First-principles data

With HSE06+D3(BJ), we obtain for a neutral Pd vacancy in Pd2S3 (Pmmn) (30-atom cell) a calculated width of the largest electronic gap close to EF of 1.040 eV.

With r2SCAN, we obtain for GaW3 (No. 223) an average DOS within approximately ±0.4 eV of the Fermi level of 0.372 states/eV per atom.